Computed values

Compound	Space group	Case	Method	Remark	Result
Y3Os	Pnma	r²SCAN meta-GGA geometry, axes labelled b, a, c from longest to shortest	PBEsol + Boltzmann transport with a constant relaxation time	the same calculation in r2SCAN missed its lab check on Hall coefficients for a constant mean free path	ordinary weak-field Hall coefficient at 295 K (negative if electron-like) (field along a) -5.43 ×10⁻¹⁰ m³/C; ordinary weak-field Hall coefficient at 295 K (negative if electron-like) (field along b) -9.35 ×10⁻¹⁰ m³/C; ordinary weak-field Hall coefficient at 295 K (negative if electron-like) (field along c) -2.11 ×10⁻¹⁰ m³/C; ordinary weak-field Hall coefficient at 295 K (negative if electron-like) (averaged over directions) -5.63 ×10⁻¹⁰ m³/C
the reaction CH3NC(CH3)NCH2* → CH3CNCH3* + CH2N* on Al-terminated θ-CuAl2(001)	-	-	optB88-vdW//rev-vdW-DF2	not checked against measurements	reaction energy (each species adsorbed separately) -0.10 eV